Computed values

[PBEsol] CaCo2O6 [P-31m], +0.75% uniaxial strain along [11-20]: density of electronic states g(E) within roughly 0.2 eV on either side of the Fermi level = 0.548 states/eV per atom, spin polarisation of the electronic states near the Fermi level = -93.77 %, largest local spin magnetic moment μ_spin = 1.119 μB, energy relative to the unstrained structure = 0.311 meV/atom, uniaxial stress (tension positive) = 1.226 GPa
[r2SCAN] WTi2Si6 [C222]: density of electronic states g(E) within roughly 0.2 eV on either side of the Fermi level = 0.261 states/eV per atom, GH = 149.2 GPa, Young's modulus (Voigt–Reuss–Hill average) = 349.6 GPa, Poisson's ratio νH in the Hill approximation = 0.171, longitudinal sound velocity vl (polycrystalline) = 7.900 km s⁻¹, isotropic aggregate VS = 4.975 km s⁻¹
[AM05] YAu2Ga3 [P6/mmm]: density of electronic states g(E) within roughly 0.2 eV on either side of the Fermi level = 0.296 states/eV per atom
[LDA] LaYGaGe [Amm2]: density of electronic states g(E) within roughly 0.2 eV on either side of the Fermi level = 0.805 states/eV per atom, average band velocity magnitude at EF = 2.627 10⁵ m/s
[AM05] WRuAl2 [Ama2], on the lattice of WRuIr2 (remark: doubtful): density of electronic states g(E) within roughly 0.2 eV on either side of the Fermi level = 0.582 states/eV per atom
[WC] Zr2Nb [I4/mmm], on the lattice of Ta2Nb: density of electronic states g(E) within roughly 0.2 eV on either side of the Fermi level = 1.469 states/eV per atom, average band velocity magnitude at EF = 4.139 10⁵ m/s
[PBEsol] Sc4PdNi2Cu [R-3m], -0.5% biaxial strain in the (10-10) plane: density of electronic states g(E) within roughly 0.2 eV on either side of the Fermi level = 0.654 states/eV per atom, energy relative to the unstrained structure = 0.445 meV/atom, average in-plane stress (σxx + σyy)/2 (tensile > 0) = -0.938 GPa
[HISS] CaLa2GeN [P4/mmm]: density of electronic states g(E) within roughly 0.2 eV on either side of the Fermi level = 0.313 states/eV per atom
[AM05] BaPtBiO6 [P312], +1% uniaxial strain along [11-20]: density of electronic states g(E) within roughly 0.2 eV on either side of the Fermi level = 0.866 states/eV per atom
[HSE06] MgAuZn2 [I4/mmm], on the lattice of MgPdZn2: density of electronic states g(E) within roughly 0.2 eV on either side of the Fermi level = 0.271 states/eV per atom, average band velocity magnitude at EF = 10.86 10⁵ m/s
[r2SCAN] SrPtCu [P-6m2]: density of electronic states g(E) within roughly 0.2 eV on either side of the Fermi level = 0.353 states/eV per atom, average band velocity magnitude at EF = 7.135 10⁵ m/s, orientationally averaged unscreened plasma frequency = 4.686 eV, intraband plasma frequency ωp (E ∥ ab) = 5.212 eV, Drude ħω_p (c-axis component) = 3.395 eV, directionally averaged resistivity–mean free path product = 16.88 10⁻¹⁶ Ω m²
[r2SCAN] Fe5Si [Cmmm]: density of electronic states g(E) within roughly 0.2 eV on either side of the Fermi level = 0.547 states/eV per atom, spin polarisation of the electronic states near the Fermi level = -35.41 %, largest local spin magnetic moment μ_spin = 2.767 μB